First-principles data

rVV10 gives the Mg-Fe-Pt compound MgFePt₂ (P4/mmm) (+1% biaxial strain in the (001) plane, other dimensions held) a net magnetic moment of 0.88 μB/atom.
PBEsol predicts that AgNi₂VS₄ (silver nickel vanadium sulfide) (P4̄2m) (+2.4% uniaxial strain along [110], other dimensions held) has a net magnetic moment of 0.19 μB/atom.
r2SCAN gives Sr2TiRuO6 (Fm-3m) a net magnetic moment of 0.20 μB/atom.
HSE06 gives Rb4IrO4 (C2/m) a net magnetic moment of 0.33 μB/atom.
WC gives the Fe-Rh-Pt compound FeRhPt₄ (Amm2) a net magnetic moment of 0.78 μB/atom.
PBEsol predicts that rubidium tetrachlorochromate(II) (I4/mmm) has a net magnetic moment of 0.57 μB/atom.
TM predicts that the Zr-Cr-Cu-Ir compound Zr₆Cr₃CuIr₂ (Cmmm) has a net magnetic moment of 0.30 μB/atom.
AM05 predicts that the Fe-Ir-Zn compound Fe₂IrZn (P4/mmm) has a net magnetic moment of 1.50 μB/atom.
HSE12s gives 1T-vanadium diselenide (P3̄m1) (+1% uniaxial strain along [0001]) a net magnetic moment of 0.45 μB/atom.
HSE06 gives ordered Ta₀.₅Nb₁.₅Mn (Fmm2) a net magnetic moment of 0.54 μB/atom.
r2SCAN gives Lu₃MoO₆ (lutetium molybdenum oxide) (R3̄) (on the lattice of Y3MoO6) a net magnetic moment of 0.30 μB/atom.
v2-sregTM predicts that the Co-Rh-Ni-Cd compound Co₂RhNi₃Cd₆ (Immm) has a net magnetic moment of 0.24 μB/atom.